Simulation summary

r²SCAN run on Rh7ScCa2P3 in I-4m2, Y_Ca, site fraction 1/4 finished: density of states within about 0.4 eV of the Fermi level = 0.569 states/eV per atom
HSE run on TiCoInS3 in P2_1/m (remark: doubtful: the average over energy may be far from the value at the Fermi level itself, and can even change the other way) finished: density of states within about 0.4 eV of the Fermi level = 0.058 states/eV per atom, spin polarisation near the Fermi level = -82.89 %
MS-B86bl run on Ca2PdAu3In2 in P3m1, Ba substituting for Ca (14-fold site), 1 in 8 finished: density of states within about 0.4 eV of the Fermi level = 0.419 states/eV per atom
r²SCAN run on Fe4GaAl5 in P4/mmm, Zn substituting for Ga, 1 in 4 (remark: doubtful) finished: density of states within about 0.4 eV of the Fermi level = 0.439 states/eV per atom, spin polarisation near the Fermi level = -26.61 %, net spin moment of the cell = 10.56 μB, largest spin moment on one atom = 2.548 μB
BEEF-vdW run on AlPt2 in Pnma, Pd_Pt (site 2 of 2), with 6.25% palladium finished: density of states within about 0.4 eV of the Fermi level = 0.365 states/eV per atom
HSE run on TaW2Mo2Si10 in I4/mmm finished: density of states within about 0.4 eV of the Fermi level = 0.125 states/eV per atom
r²SCAN run on CoTa2 in I4/mcm, Mg_Co, site fraction 1/8 finished: density of states within about 0.4 eV of the Fermi level = 0.908 states/eV per atom
HSE run on Cu4PdCa2Ge3 in P-4m2, Va_Ge^0 (5-fold site), calculated in a cell of 30 atoms finished: density of states within about 0.4 eV of the Fermi level = 0.332 states/eV per atom
WC run on L12 Rh3V, Mo_Rh, site fraction 1/24 finished: density of states within about 0.4 eV of the Fermi level = 0.792 states/eV per atom
r²SCAN run on Al2Ca4N in I4_1/amd finished: density of states within about 0.4 eV of the Fermi level = 0.337 states/eV per atom
r2SCAN+D3(BJ) run on Li3MgAl4 in P-4m2 finished: density of states within about 0.4 eV of the Fermi level = 0.306 states/eV per atom
HSE run on Fe3Ti3As2P in P-6 finished: density of states within about 0.4 eV of the Fermi level = 0.327 states/eV per atom
HSE06+D3(BJ) run on Pt2S2SeTe in P3m1, H_i^0, calculated in a cell of 36 atoms finished: density of states within about 0.4 eV of the Fermi level = 0.157 states/eV per atom
HSE run on L12 Pt3Mn in Pm-3m finished: density of states within about 0.4 eV of the Fermi level = 0.519 states/eV per atom, spin polarisation near the Fermi level = 14.44 %, largest spin moment on one atom = 4.357 μB; vs experiment: ordered moment = 3.6 μB (Cu3Au type, for Mn, 77 K, neutron diffraction and magnetization)
HISS run on GaAl5Ni4Pt2 in I4mm, distant pair finished: density of states within about 0.4 eV of the Fermi level = 0.283 states/eV per atom
r2SCAN+rVV10 run on In2AlRhY3Ge2 in Ama2 finished: density of states within about 0.4 eV of the Fermi level = 0.300 states/eV per atom
HSE run on LaSrGe4 in I-4m2 finished: density of states within about 0.4 eV of the Fermi level = 0.275 states/eV per atom
r²SCAN run on BaScIrO6 in P312, neutral Ir interstitial, 27-atom cell finished: density of states within about 0.4 eV of the Fermi level = 0.148 states/eV per atom, spin polarisation near the Fermi level = -12.99 %, net spin moment of the cell = 9 μB, largest spin moment on one atom = 1.374 μB
r2SCAN+D3(BJ)-ATM run on MoLa2MgO6 in R-3, Mg_La^0, calculated in a cell of 30 atoms finished: density of states within about 0.4 eV of the Fermi level = 0.228 states/eV per atom, spin polarisation near the Fermi level = 99.89 %, net spin moment of the cell = 5 μB, largest spin moment on one atom = 1.013 μB
r²SCAN run on ZnMgSr2 in P4/mmm, Li_Zn, with 25% lithium finished: density of states within about 0.4 eV of the Fermi level = 0.801 states/eV per atom
r2SCAN+D3(BJ)-ATM run on 1T-vanadium diselenide, S_Se, site fraction 1/18 (remark: doubtful: the cells may differ in a second way, such as a distortion that only some of them made, so their differences needn't come from the stated change) finished: density of states within about 0.4 eV of the Fermi level = 0.466 states/eV per atom, spin polarisation near the Fermi level = 70.65 %, net spin moment of the cell = 9.796 μB, largest spin moment on one atom = 1.329 μB
r²SCAN run on Pd2PTe3 in P-3m1 finished: density of states within about 0.4 eV of the Fermi level = 0.416 states/eV per atom
r2SCAN+D3(BJ)-ATM run on NbSi4C5 in I-4m2, Va_C^0 (site 3 of 3), calculated in a cell of 50 atoms finished: density of states within about 0.4 eV of the Fermi level = 0.188 states/eV per atom
HSE run on PtCu3 in Pm-3m, Cd substituting for Pt, 1 in 8 (remark: doubtful) finished: density of states within about 0.4 eV of the Fermi level = 0.192 states/eV per atom